First-principles data

Crystal & Space group & Case & Theory & Remark & Result \\
\hline
freestanding (111)-oriented monoclinic HfO$_{2}$ (P21/c) thin film with a thickness of 5 cation layers & - & O-to-N exchange at 3:2, 1× per face per 49 Å² cell & one-shot HSE06 on r²SCAN+rVV10 orbitals and geometries & this method missed its lab check; the k-mesh can miss a band edge & average bulk-referenced IP of the two surfaces 7.38 eV \\
low-density non-crystalline InGaZnO$_{4}$ (mass density 4.75 g/cm³) & - & Zn atom (bonded to 4 O; 3.90 Å from the defect) at interstitial H (charge +1; as a hydroxyl; nearest metals In at 2.6 Å, In at 2.7 Å, Zn at 3.0 Å, Zn at 3.6 Å and Zn at 3.8 Å) & HSE06 on r²SCAN geometries & such values missed their lab check; a learned potential made the glass & C_Q (e²qQ/h) of ⁶⁷Zn 24.3 MHz \\
an isolated pair of neutral Be and Mg atoms & - & lowest electronic state found, head-on collision, by centre-of-mass energy & scalar-relativistic Hartree-Fock & not checked against measurements & distance of closest approach at 1 eV 2.134 angstrom; distance of closest approach at 3 eV 1.770 angstrom; distance of closest approach at 10 eV 1.282 angstrom; distance of closest approach at 30 eV 0.885 angstrom; distance of closest approach at 100 eV 0.606 angstrom; distance of closest approach at 300 eV 0.4062 angstrom \\
polar orthorhombic (Pca21) Hf0.5Zr0.5O2 with uncompensated vacancies on 3.12% of the O sites & - & (111) film at 0% biaxial strain, one quasi-random Hf16Zr16O62 cell & r²SCAN+rVV10 & - & mean q$_{B}$(Hf) 2.71 e; mean q$_{B}$(Zr) 2.55 e; mean q$_{B}$(O) -1.36 e \\
cobalt ad-atom on a single freestanding sheet of 2H-phase WSe$_{2}$ & - & - & HSE06 & a hybrid suits the metal reservoir poorly; not checked against measurements & formation energy of the neutral defect relative to hcp Co 2.62 eV \\
interstitial H in amorphous In-Ga-Zn oxide (In:Ga:Zn = 1:4:1) & - & 174-atom sample no. 5 & HISS + transition-state theory with r²SCAN prefactors & a learned potential made the glass; the activation energy is too high, to judge by measurements; the highest saddle's energy is only estimated & log10 D (cm²/s) at 300 °C, E$_{F}$ at the CBM, with trapping in charge state -1 -15.3 \\
4H-SiC(0001), with one OH on each top Si atom & - & ordered monolayer of the silanetriol C18H40O3Si (O-H* + R-Si(OH)3 → O-Si(OH)2R* + H2O, R = octadecyl), molecules packed at 4.88 per nm², 2 to a cell & r²SCAN+rVV10 on rev-vdW-DF2 geometries & not checked against measurements; on the hexagonally stacked one of this polytype's two terraces; the silanes aren't cross-linked & per-molecule reaction energy ΔE$_{r}$ (from the uncoated surface and gaseous reactant, ΔE$_{r}$ < 0 favorable) -1.27 eV \\
[Ga(NH$_{3}$)$_{3}$(H$_{2}$O)$_{3}$]³⁺ complex in water & - & octahedrally coordinated, singlet spin state & B3LYP-D4/C-PCM with no outer waters & - & maximum harmonic vibrational wavenumber 3793 cm⁻¹ \\
reaction Si2* → 2 Si* on Si-terminated tetragonal MoSi2(112) & - & - & rev-vdW-DF2 & not checked against measurements; the surface itself rearranges & reaction energy E$_{rxn}$, non-interacting separate adsorbates 0.05 eV \\
a-In–Ga–Zn–O with cation ratio In:Ga:Zn = 3:1:1 & - & H atom (neighbours In at 1.77 Å (which has 4 O), Ga at 2.02 Å (4 O); nearest O at 2.36 and 2.60 Å) at an O vacancy holding two H (charge +1; as two H on metals; the missing O was bonded to 1 In and 3 Zn; nearest metals Zn at 2.0 Å, Zn at 2.1 Å, In at 2.2 Å, Zn at 2.8 Å and Zn at 3.3 Å) & LAK on r²SCAN geometries & a learned potential made the glass; the structure isn't a minimum in HSE06; this form is never the stable one in HSE06 & ¹H isotropic hyperfine coupling constant 132 MHz; ¹H hyperfine coupling tensor principal component (smallest in magnitude) 130 MHz; principal value of A(¹H) with the second-largest magnitude 132 MHz; ¹H A-tensor principal value (largest by absolute value) 134 MHz \\
amorphous SiO$_{2}$ bearing 2.1 trimethylsiloxy groups and 2.1 OH groups per nm² & - & etch step (*O)3Si(OH) + HCl(g) → (*O)2SiCl(OH) + *OH (HCl breaking the Si-O back bond), reaction site: Si, initial bonds to O: 1.61, 1.61, 1.62 and 1.65 Å, bond broken: 1.65 Å, cell area: 1.45 nm² & transition-state theory on rev-vdW-DF2//r²SCAN+rVV10 & r2SCAN+rVV10 missed its lab check on barriers; one patch of a glass that a learned potential made; one site of one small amorphous model; the reference surface relaxed to a lower form & log10 of the reaction rate per free site in s⁻¹ from the gas phase at 1 Torr and 25 °C -26.8; log10 of the reaction rate per free site in s⁻¹ from the gas phase at 1 Torr and 250 °C -14.4; log10 of the reaction rate per free site in s⁻¹ from the gas phase at 1 Torr and 600 °C -7.7; log₁₀[k(25 °C)/s⁻¹] for reaction from the adsorbed complex -21.2; log₁₀[k(250 °C)/s⁻¹] for reaction from the adsorbed complex -7.0; log₁₀[k(600 °C)/s⁻¹] for reaction from the adsorbed complex 0.5 \\
initially bare Al(110), after adsorbing 13.3 Cl per nm² & - & removal of one surface atom as AlCl2(g), 0.90 nm² cell & rev-vdW-DF2//r²SCAN+rVV10 & not checked against measurements; a rebuilt layer, which a real surface needn't reach; an upper bound & ΔE$_{removal}$ at the most favorable site found, with any ligands drawn from the surface 2.52 eV \\
clean Cu(111) & - & reaction Ru(EtCp)2 → C14H17Ru* + H* (by C-H scission; Ru(EtCp)2 = bis(ethylcyclopentadienyl)ruthenium) at a full inhibitor layer of 1-hexyne (bound by BuCCH → C6H9* + ½ H2; 6.1 per nm²), less one molecule per cell,, at a gas pressure of 10 Pa, in a 1.48 nm² simulation cell & transition-state theory on rev-vdW-DF2//r²SCAN+rVV10 & not checked against measurements; assumes that the H is carried off; the inhibitors move aside, over an unknown barrier; with estimated vibrations & log10 of the net turnover frequency in s⁻¹ at 150 °C, neglecting competing reactions -23.3; log10 of the net turnover frequency in s⁻¹ at 250 °C, neglecting competing reactions -19.0; log10 of the net turnover frequency in s⁻¹ at 350 °C, neglecting competing reactions -16.0 \\
single Cl atom on a pristine freestanding 1H-WS$_{2}$ monolayer & - & - & HSE06-D3(BJ) on r²SCAN+rVV10 geometries & r2SCAN+rVV10 missed the one such barrier measured; partly strain, at r2SCAN+rVV10's lattice constant & transition-state energy for permeation relative to the free atom 7.61 eV; energy relative to ½ Cl2 (at the transition state for passing through) 8.93 eV \\
ZnF + H → Zn + HF (all species adsorbed on Rh(111)) & - & - & RPBE//rev-vdW-DF2 & this method puts whole depositions too far uphill & reaction energy E$_{rxn}$, non-interacting separate adsorbates 0.79 eV \\
zinc-blende InP & F-43m & Cl on P's site, charge +2, no free-carrier scattering, 1e20 defects/cm³ & PBEsol (partly with r²SCAN force constants) + T-matrix and Boltzmann transport & the same calculation in r2SCAN missed its lab check on dopants that give free carriers; the defect's scattering is probably a little low & loss of lattice thermal conductivity (LTC) at room temperature 64 %; increase in thermal resistivity at room temperature 34 m K/kW \\